First-principles data

| Crystal | Space group | System | Theory | Remark | Nearest-neighbor Ar-Hf distance (charge state +2) [Å] |
|---|---|---|---|---|---|
| HfZrO4 | Cmmm | interstitial Ar | DFT-HSE06 | the guest may have taken a host atom's site; this charge state isn't settled | 2.52 |